DFT results

Formula & Space group & Method & Shear modulus [GPa] & Elastic modulus (E) [GPa] \\
\hline
Cu$_{2}$Rh$_{3}$Sb & P$\bar{3}$m1 & r²SCAN & 61 & 165 \\
B$_{4}$MoY & Pbam & r2SCAN+rVV10 & 202 & 466 \\
CuHfSi$_{2}$ & P4/nmm & PBEsol & 94 & 233 \\
Zr3Cu4Si2 & P-62m & r²SCAN & 84 & 213 \\
Zn2As2O7 & C2/m & r²SCAN & 23 & 66 \\
AgGe$_{32}$Si$_{31}$ & P$\bar{4}$3m & r²SCAN & 44 & 113 \\
Ca3WO6 & R-3 & r2SCAN+U & 53 & 138 \\
BaBiCaO$_{6}$Pr & P$\bar{1}$ & r2SCAN+rVV10 & 50 & 132 \\
BiNiSe & P2$_{1}$3 & r²SCAN & 46 & 119 \\
MoRu$_{3}$ & P6$_{3}$/mmc & r²SCAN & 172 & 439 \\
Sn$_{3}$Ti$_{5}$ & P6$_{3}$/mcm & LDA & 55 & 144 \\
Zr4BN3 & Pm-3m & r²SCAN & 159 & 390 \\
N$_{4}$Sc$_{5}$ & C2/m & r²SCAN & 129 & 308 \\
NbMoC & Fdd2 & r²SCAN & 142 & 364 \\
In$_{31}$P$_{32}$Ti & P$\bar{4}$3m & r²SCAN & 33 & 85 \\
Cu$_{11}$Y$_{3}$ & Immm & r²SCAN & 36 & 97 \\
Al$_{4}$Ni$_{15}$V & R$\bar{3}$m & r²SCAN & 106 & 273 \\
Er$_{3}$In$_{3}$Rh$_{2}$ & P$\bar{6}$2m & r²SCAN & 39 & 102 \\
barium monogermanide & Cmcm & r2SCAN+rVV10 & 20 & 50 \\
Bi$_{17}$O$_{36}$VY$_{6}$ & P1 & r²SCAN & 26 & 68 \\
BaO$_{5}$SiSr$_{2}$ & I4/mcm & r²SCAN & 57 & 143 \\
Pt5Be4Cd & P4/mmm & LDA & 94 & 248 \\
Zr3TiN4 & R-3m & r²SCAN & 164 & 408 \\
BaGe$_{2}$Li$_{2}$Mg$_{2}$ & R$\bar{3}$m & r2SCAN+rVV10 & 34 & 80 \\
C$_{3}$N$_{2}$NbTi$_{4}$ & R$\bar{3}$m & r²SCAN & 207 & 500 \\
CdCe$_{2}$Sb$_{4}$ & P$\bar{4}$m2 & r2SCAN+rVV10 & 35 & 88 \\
CoGe$_{4}$Y$_{2}$ & Amm2 & r²SCAN & 55 & 139 \\
Co4Ir3 & Immm & r²SCAN & 113 & 290 \\
Li2PbO3 & C2/c & r²SCAN & 42 & 109 \\
CsFeO$_{8}$S$_{2}$ & P$\bar{3}$ & r2SCAN+U & 23 & 54 \\
TeTi$_{2}$Zr & Cmcm & r²SCAN & 31 & 86 \\
Al$_{2}$GeMgN$_{4}$ & I$\bar{4}$2m & r2SCAN+rVV10 & 109 & 274 \\